First-principles data

Within r2SCAN+rVV10 with HSE06 band edges, a silver(111) [Fm-3m] contact to gallium phosphide (111)B [F-43m] (remark: this method failed a lab check: a barrier's change between two metals on one substrate) is found to have an electron Schottky barrier of 1.44 eV and a hole Schottky barrier of 0.768 eV. In experiments on Ag on GaP, the Schottky barrier for electrons is 1.2 eV (300 K, n-type; average where reported values spread). Within r2SCAN+rVV10 with HSE06 band edges, an yttrium hexaboride (110) [Pm-3m] contact to strontium hafnate (001) [Pnma] (remark: this method failed a lab check: a barrier's change between two metals on one substrate) is found to have an electron Schottky barrier of 2.36 eV and a hole Schottky barrier of 3.38 eV. niobium carbide/indium arsenide (001) was studied in r2SCAN with HSE06 band edges (remark: this method failed a lab check: a barrier's change between two contacts on one III–V crystal; this method failed a lab check: a barrier's change between two nitrides or other such compounds on Si or Ge), where its electron Schottky barrier equals -0.356 eV and its hole Schottky barrier equals 0.605 eV. a manganese arsenide (10-10) [P6_3/mmc] contact to sodium bromide (100) [Fm-3m] was studied in r2SCAN+rVV10 with HSE06 band edges (remark: this method failed a lab check: a barrier's change between two metals on one substrate), where its electron Schottky barrier equals 2.48 eV and its hole Schottky barrier equals 2.85 eV. Within r2SCAN+rVV10 with HSE06 band edges, P21/m TaS3(10-1) on P63mc ZnO(10-10) (remark: this method failed a lab check: a barrier's change between two metals on one substrate) is found to have an electron Schottky barrier of 0.707 eV and a hole Schottky barrier of 1.81 eV. a tantalum monoboride (010) [Cmcm] contact to boron arsenide (110) [F-43m] was studied in r2SCAN+rVV10 with HSE06 band edges (remark: this method failed a lab check: a barrier's change between two metals on one substrate), where its electron Schottky barrier equals 1.30 eV and its hole Schottky barrier equals 0.451 eV. Pm-3m CoGa(110) on Fm-3m MgO(100) was studied in r2SCAN+rVV10 with HSE06 band edges (remark: this method failed a lab check: a barrier's change between two metals on one substrate), where its electron Schottky barrier equals 3.85 eV and its hole Schottky barrier equals 2.84 eV. titanium aluminide (101) deposited on aluminum fluoride (11−20) was studied in r2SCAN+rVV10 with HSE06 band edges, where its electron Schottky barrier equals 2.75 eV. Within r2SCAN+rVV10 with HSE06 band edges, a platinum(111) [Fm-3m] contact to calcium tungstate (101) [I4_1/a] (remark: this method failed a lab check: a barrier's change between two metals on one substrate) is found to have an electron Schottky barrier of 2.63 eV and a hole Schottky barrier of 2.95 eV. tantalum disilicide/beryllium telluride (001) was studied in r2SCAN with HSE06 band edges (remark: this method failed a lab check: a barrier's change between two contacts on one III–V crystal; this method failed a lab check: a barrier's change between two nitrides or other such compounds on Si or Ge), where its electron Schottky barrier equals 1.79 eV and its hole Schottky barrier equals 0.615 eV. a Pt2B(0001) [P6_3/mmc] contact to silicon(111) [Fd-3m], fit 2 was studied in r2SCAN+rVV10 with HSE06 band edges (remark: this method failed a lab check: a barrier's change between two metals on one substrate), where its electron Schottky barrier equals 0.940 eV and its hole Schottky barrier equals 0.176 eV. Within r2SCAN+rVV10 with HSE06 band edges, P42/mnm RuO2(101) on I41/a SrWO4(101) (remark: this method failed a lab check: a barrier's change between two metals on one substrate) is found to have an electron Schottky barrier of 2.96 eV and a hole Schottky barrier of 2.99 eV. Within r2SCAN+rVV10 with HSE06 band edges, a niobium diselenide (0001) [P6_3/mmc] contact to lead tetrafluoride (001) [I4/mmm] (remark: this method failed a lab check: a barrier's change between two metals on one substrate) is found to have an electron Schottky barrier of 0.00567 eV and a hole Schottky barrier of 3.75 eV. yttrium/SiGe(001) was studied in r2SCAN with HSE06 band edges, where its electron Schottky barrier equals 0.232 eV and its hole Schottky barrier equals 0.802 eV. Within r2SCAN+rVV10 with HSE06 band edges, the 1T-TaSe2–ML indium monoselenide interface (remark: this method failed a lab check: a barrier's change between two contacts, against spectra) is found to have an electron Schottky barrier of 0.760 eV and a hole Schottky barrier of 1.65 eV. Within r2SCAN+rVV10 with HSE06 band edges, a ScNi2(100) [Fd-3m] contact to zinc silicon nitride (100) [Pna2_1] (remark: this method failed a lab check: a barrier's change between two metals on one substrate) is found to have an electron Schottky barrier of 2.25 eV and a hole Schottky barrier of 2.63 eV. an Ir2Si(010) [Pnma] contact to silicon(110) [Fd-3m] was studied in r2SCAN+rVV10 with HSE06 band edges (remark: this method failed a lab check: a barrier's change between two metals on one substrate), where its electron Schottky barrier equals 0.354 eV and its hole Schottky barrier equals 0.762 eV. Within r2SCAN+rVV10 with HSE06 band edges, a Bi4Se3(0001) [R-3m] contact to tin dioxide (101) [P4_2/mnm], fit 2 (remark: this method failed a lab check: a barrier's change between two metals on one substrate) is found to have an electron Schottky barrier of 0.000221 eV and a hole Schottky barrier of 2.85 eV. Within r2SCAN+rVV10 with HSE06 band edges, Pm-3m FeCo(110) on I4/mmm SnF4(001) (remark: this method failed a lab check: a barrier's change between two metals on one substrate) is found to have an electron Schottky barrier of 0.475 eV and a hole Schottky barrier of 5.07 eV. Within r2SCAN+rVV10 with HSE06 band edges, rhodium(001) deposited on SnO2-terminated barium stannate (001) is found to have an electron Schottky barrier of 0.533 eV. a ditantalum silicide (101) [I4/mcm] contact to aluminum nitride (10-10) [P6_3mc] was studied in r2SCAN+rVV10 with HSE06 band edges (remark: this method failed a lab check: a barrier's change between two metals on one substrate), where its electron Schottky barrier equals 2.59 eV and its hole Schottky barrier equals 3.05 eV. an Yb3Si5(10-10) [P-62m] contact to cadmium bromide (0001) [P6_3mc] [4H polytype] was studied in r2SCAN+rVV10 with HSE06 band edges (remark: this method failed a lab check: a barrier's change between two metals on one substrate), where its electron Schottky barrier equals 0.0454 eV and its hole Schottky barrier equals 3.84 eV. a dimolybdenum carbide (010) [Pbcn] contact to tantalum pentoxide (110) [C2/c] was studied in r2SCAN+rVV10 with HSE06 band edges (remark: this method failed a lab check: a barrier's change between two metals on one substrate), where its electron Schottky barrier equals 0.839 eV and its hole Schottky barrier equals 3.85 eV. Pmmn Cu3Ge(001) on P63mc ZnO(10-10) was studied in r2SCAN+rVV10 with HSE06 band edges (remark: this method failed a lab check: a barrier's change between two metals on one substrate), where its electron Schottky barrier equals 0.225 eV and its hole Schottky barrier equals 2.30 eV. Within r2SCAN+rVV10 with HSE06 band edges, the tungsten(111)–ML zirconium triselenide interface (remark: the sheet didn't stay whole; this method failed a lab check: a barrier's change between two contacts, against spectra) is found to have an electron Schottky barrier of 0.230 eV and a hole Schottky barrier of 0.994 eV. the cadmium(0001)–ML tungsten disulfide interface was studied in r2SCAN+rVV10 with HSE06 band edges (remark: this method failed a lab check: a barrier's change between two contacts, against spectra), where its electron Schottky barrier equals 0.307 eV and its hole Schottky barrier equals 1.76 eV. Within r2SCAN+rVV10 with HSE06 band edges, Fm-3m Cu(100) on R-3m CuAlO2(01-12) (remark: this method failed a lab check: a barrier's change between two metals on one substrate) is found to have an electron Schottky barrier of 1.72 eV and a hole Schottky barrier of 1.78 eV. a Zr3O(0001) [R-3c] contact to aluminum nitride (11-20) [P6_3mc] was studied in r2SCAN+rVV10 with HSE06 band edges (remark: this method failed a lab check: a barrier's change between two metals on one substrate), where its electron Schottky barrier equals 2.24 eV and its hole Schottky barrier equals 3.41 eV. an YZn(100) [Pm-3m] contact to barium sulfide (100) [Fm-3m] was studied in r2SCAN+rVV10 with HSE06 band edges (remark: this method failed a lab check: a barrier's change between two metals on one substrate), where its electron Schottky barrier equals 0.501 eV and its hole Schottky barrier equals 2.56 eV. Within r2SCAN+rVV10 with HSE06 band edges, chromium(110) deposited on magnesium gallate (001) is found to have an electron Schottky barrier of 1.14 eV. a tungsten(100) [Im-3m] contact to sodium fluoride (100) [Fm-3m], fit 2 was studied in r2SCAN+rVV10 with HSE06 band edges (remark: this method failed a lab check: a barrier's change between two metals on one substrate), where its electron Schottky barrier equals 1.99 eV and its hole Schottky barrier equals 6.84 eV. calcium/Ga2AsSb(001) was studied in r2SCAN with HSE06 band edges (remark: this method failed a lab check: a barrier's change between two contacts on one III–V crystal; this method failed a lab check: a barrier's change between two nitrides or other such compounds on Si or Ge), where its electron Schottky barrier equals -0.0972 eV and its hole Schottky barrier equals 0.509 eV.